{"compound": "(Ag, S) co-doped ZnTe–45% CdTe (10^19.1 cm⁻³ Ag, 10^20.7 cm⁻³ S) grown at 1000 °C and anion share 1", "method": "VASP (PBEsol)", "log10 of the holes per cm³": 19.41, "acceptor level [eV]": 0.0556, "log10 of the compensating charge per cm³": 15.73, "supersaturation [eV]": -0.0725}
{"compound": "ZnTe:P ([P] = 10^19.8 cm⁻³, growth temperature 1000 °C, anion share 0.4)", "method": "VASP (PBEsol with hybrid band edges)", "log10 of the holes per cm³": 19.77, "acceptor level [eV]": 0.0447, "log10 of the compensating charge per cm³": 18.54, "supersaturation [eV]": 0.292}